DFT results

Compound	System	Functional	Remark	Dopant or impurity segregation energy, bulk Ru substitutional site as zero (negative if trapped) [eV]
Si at the (10-12)[1-210] symmetric tilt grain boundary of hcp Ru	substituted for Ru where the boundary is most open, one solute atom per 0.69 nm² of grain boundary	r2SCAN	this method missed its lab check	0.24